* m-ZrO2, Y substitutional on Zr neighboring a Mg substitutional on Zr, charge 0, spin 1/2, about C1 symmetry, nucleus: Zr with 7 O at 2.11 to 2.28 Å, 3.12 Å from the atom with the most spin: r²SCAN on HSE06 geometries ⁹¹Zr quadrupole coupling constant CQ -39.1 MHz, ∫(ρ↑ − ρ↓) dV over the atom's Voronoi cell -0.006 electrons
* HCOOH(ads) on bare monoclinic-phase HfO2(001), adsorbed as the whole molecule, 0.95 per square nanometre: ωB97M-V//r²SCAN+rVV10 (remark: the surface is metastable, as it has a lower form; at best metastable, as a reacted form is lower in r2SCAN+rVV10; a bond of the surface opens) adsorption energy (negative if bound) -2.91 eV